Compound, Case, Method, Remark, Result
bare (0001) face of ruthenium, "reaction Ru(dmbd)(CO)3 → C9H9O3Ru* + H* (by C-H scission; Ru(dmbd)(CO)3 = tricarbonyl(2,3-dimethylbutadiene)ruthenium) at a full inhibitor layer of (dimethylamino)trimethylsilane (bound by SiMe3(NMe2) → SiC5H14N* + ½ H2; 1.9 per nm²), 1.57 nm² cell", r2SCAN+rVV10, "the inhibitors move aside, over an unknown barrier", reacting C-H distance at the transition state 1.60 Å; reacting H-Ru distance at the transition state 2.20 Å; reacting C-Ru distance at the transition state 2.52 Å
bare W(110), "reaction HfCp(NMe2)3 → C11H22HfN3* + H* (by C-H scission; HfCp(NMe2)3 = (cyclopentadienyl)tris(dimethylamido)hafnium) at a full inhibitor layer of C6H6 (bound by C6H6 → C6H5* + ½ H2; 2.7 per nm²), less one molecule per cell,, 1.48 nm² cell", r2SCAN+rVV10, -, reacting C-H distance at the transition state 1.42 Å; reacting H-W distance at the transition state 1.85 Å; reacting C-W distance at the transition state 2.29 Å
bare (110) face of molybdenum, "reaction MoO2(acac)2 → C10H13MoO6* + H* (by C-H scission; MoO2(acac)2 = bis(acetylacetonato)dioxomolybdenum) at a full inhibitor layer of aniline (bound by aniline → C6H6N* + ½ H2; 2.6 per nm²), 1.54 nm² cell", r2SCAN+rVV10, -, reacting C-H distance at the transition state 1.70 Å; reacting H-Mo distance at the transition state 2.24 Å; reacting C-Mo distance at the transition state 3.80 Å
bare (111) face of copper, "reaction Ru(EtCp)2 → C14H17Ru* + H* (by C-H scission; Ru(EtCp)2 = bis(ethylcyclopentadienyl)ruthenium) at a full inhibitor layer of 3-hexyne (bound by hexyne → C6H9* + ½ H2; 2.7 per nm²), less one molecule per cell,, 1.48 nm² cell", r2SCAN+rVV10, "the inhibitors move aside, over an unknown barrier", reacting C-H distance at the transition state 1.73 Å; reacting H-Cu distance at the transition state 1.70 Å; reacting C-Cu distance at the transition state 2.03 Å
bare TiN(100) surface, "reaction Ru(EtCp)2 → C14H17Ru* + H* (by C-H scission, on the surface's metal atoms; Ru(EtCp)2 = bis(ethylcyclopentadienyl)ruthenium) at a full inhibitor layer of N,N-dimethylaniline (bound by PhNMe2 → C8H10N* + ½ H2; 2.2 per nm²), 1.78 nm² cell", r2SCAN+rVV10, -, reacting C-H distance at the transition state 1.67 Å; reacting H-Ti distance at the transition state 1.82 Å; reacting C-Ti distance at the transition state 2.26 Å